DFT results

Ni2 Pd1 Ti2 in P4/mbm, No. 127, (100) surface, 13.5 Å slab
functional: MACE-MPA-0 (machine-learned potential)
surface energy σ: 2.03 J/m2

Hf1 P6 Zr5 in C2/m, No. 12, Zr-site Ti (Ti_Zr) (site 3 of 3), 1 of 15 replaced
functional: PET-OMat-S (machine-learned potential)
ΔE_sub: 0.68 eV

YRu6As4 in P-6m2, Ge substituting for As (9-fold site), 1 in 12
functional: vdW-DF3-opt1
ΔE_sub: 0.16 eV

ordered Sn0.1875Si0.3125Ge0.5 in Pm, No. 6, Si-site Al (Al_Si) (site 3 of 5), 1 of 10 replaced
functional: DFT (PBEsol)
ΔE_sub: -0.04 eV

V3C in Pmmn
functional: HSE06 hybrid DFT
N(E) within ~0.4 eV of E_F: 0.405 states/eV per atom

ordered YSc1.5Al0.5N3 in C2, No. 5, neutral Y-site vacancy (V_Y) (site 1 of 2), relative to the pure elements, supercell of 48 atoms
functional: DFT-LDA
remark: doubtful: it includes the strain energy of another functional's geometry
formation energy E_f: 9.07 eV

Ag3 O1 in P-31m, No. 162, neutral Ag-site vacancy (V_Ag), 24-atom supercell, O-rich conditions
functional: MS0
remark: doubtful: it includes the strain energy of another functional's geometry
formation energy E_f: 0.97 eV

Sr2CoWO6 in I4/m, (100) surface, 8.3 Å film
functional: DFT-LDA
remark: not the ground state
calculated bandgap energy: 0.00 eV

Al1 As7 Ga2 In4 in R3m, No. 160, neutral Al antisite on the Ga site (Al_Ga) (site 1 of 2), relative to the pure elements, supercell of 56 atoms
functional: DFT (PBEsol)
formation energy E_f: -0.26 eV

Ag1 Al2 Mg1 Sr1 in Imm2, No. 44, neutral Al-site vacancy (V_Al) (5-fold site), cell size N_atoms = 25
functional: rev-vdW-DF2
N(E) within ~0.4 eV of E_F: 0.502 states/eV per atom

As1 C2 Mo6 P1 in Amm2, No. 38
functional: HSE06 hybrid DFT
calculated bandgap energy: 0.00 eV

Al1 La2 Pd6, (10-10) slab, thickness ≈ 10 Å, indices referred to the ordered cell, Ce substituted for the outermost La
functional: PBEsol+SOC
work function Φ: 3.58 eV